First-principles data

With LDA, we obtain for zinc-blende Si$_{0.5}$Ge$_{0.5}$ (+1% equibiaxial strain in (001)) an energy relative to the unstrained cell of 2.010 meV/atom and a mean in-plane stress, positive in tension of 1.522 GPa.
Calculations on ordered AlSe$_{0.75}$S$_{0.25}$ (space group No. 156) (-0.5% equibiaxial strain in (0001)) with PET-OMAD-S+D3(BJ) (machine-learned potential) yield an energy relative to the unstrained cell of 0.383 meV/atom and a mean in-plane stress, positive in tension of -0.581 GPa.
With MACE-MPA-0 (machine-learned potential), we obtain for RuFe$_4$ (space group No. 69) (applied [001]–[100] shear of +1.8%) an energy relative to the unstrained cell of 1.711 meV/atom and a shear stress of 2.437 GPa.
Calculations on Nb$_4$C$_2$PS (space group No. 187) (+2.4% equibiaxial strain in (0001)) with SevenNet-l3i5 (machine-learned potential) yield an energy relative to the unstrained cell of 10.35 meV/atom and a mean in-plane stress, positive in tension of 4.964 GPa.
Calculations on a nanosheet of vanadium disulfide (VS$_2$) (+3% in-plane uniaxial strain perpendicular to the shortest lattice vector, other dimensions fixed) with LDA (remark: doubtful) yield an energy relative to the unstrained cell of 7.543 meV/atom.
Calculations on BaSrTi2O6 (space group P4/mmm) (-0.75% biaxial strain in the (100) plane) with rigid-ion Morse (force field) yield an energy relative to the unstrained cell of 1.023 meV/atom and a mean in-plane stress, positive in tension of -1.774 GPa.
With GFN1-xTB (tight binding), we obtain for Ti$_2$CN (space group No. 59) (under uniaxial strain of -0.8% in the [010] direction) an energy relative to the unstrained cell of 0.540 meV/atom and a uniaxial stress, positive in tension of -2.635 GPa.
With MEAM (force field), we obtain for MnFe2 (space group P-3m1) (+1.5% biaxial strain in the (0001) plane, other dimensions held) an energy relative to the unstrained cell of 5.449 meV/atom and a mean in-plane stress, positive in tension of 4.715 GPa.